Calculated properties

Calculations on LiInSeTe (I2_12_12_1) with LDA yield a me* of 0.18 m_0.
With PBEsol, we obtain for HfSi4C5 (I-4) a min. optical phonon freq. at Γ (imag. as negative) of 200.3 1/cm, a direction-averaged optical dielectric constant of 9.600 and an isotropically averaged refractive index n(λ → ∞) of 3.098.
Calculations on RuIrGeSi (P4mm) with revTPSS yield a calculated band gap Eg of 0.0 eV.
Calculations on cubic BaSnO3 (started as R3m) with PBEsol yield a mass density of 7.141 g/cm³, a mean distance to the closest neighbouring atom of 2.239 Å, a unit-cell parameter a of 4.135 Å and a shortest interatomic distance involving Sn of 2.068 Å. Measurements on it find a density of 7.232 g/cm³ (perovskite type, X-ray cell volume) and a = 4.101 Å (cubic perovskite, powder, X-ray diffraction).
With HSEsol, we obtain for LaYSc2O6 (P4/mmm) a calculated band gap Eg of 3.9 eV.
With r2SCAN+rVV10, we obtain for NbWSe4 (P-6m2) a volume of 21 Å³/atom.
With LDA (VWN), we obtain for Fe2Pt3Ni3 (P4mm) (+2% biaxial strain in the (001) plane) a net spin moment of 1.1 μB per atom.
Calculations on Ga3Al3NP5 (Cm) with MACE-MPA-0+D3(BJ) (machine-learned potential) yield a min. optical phonon freq. at Γ (imag. as negative) of 81.11 1/cm.